With r2SCAN+U, we obtain for FeCa2O4 in Pbam, no. 55 a degree of transport spin polarisation of 100 %. With r2SCAN+rVV10, we obtain for U2MgCs2S6 in C2/m, no. 12 a degree of transport spin polarisation of 100 %. With r2SCAN+U, we obtain for PdCu2AgF8 in C2/m, no. 12 a degree of transport spin polarisation of 4 %. With r2SCAN+rVV10, we obtain for Rb3BiU3Se8 in R-3m a degree of transport spin polarisation of 100 %. Calculations on Cu6OF11 in P1, no. 1 with DFT-r2SCAN yield a degree of transport spin polarisation of -99 %. With r2SCAN+U, we obtain for Rh3NiRb2F12 in R-3m, no. 166 a degree of transport spin polarisation of -100 %. With DFT-r2SCAN, we obtain for BaRhAsF in P4/nmm a degree of transport spin polarisation of 28 %. With DFT-r2SCAN, we obtain for RhLaAsO in P4/nmm, no. 129 a degree of transport spin polarisation of 19 %. Calculations on HgCe3K3Se8 in C2/m, no. 12 with r2SCAN+rVV10 yield a degree of transport spin polarisation of 100 %. Calculations on Mn2Ac2BaO7 in I4/mmm, no. 139 with r2SCAN+U yield a degree of transport spin polarisation of 100 %. Calculations on V4O9 in Pnma with r2SCAN+U yield a degree of transport spin polarisation of 100 %. Calculations on Rb4NaCe3Se8 in R-3m with r2SCAN+rVV10 yield a degree of transport spin polarisation of 100 %.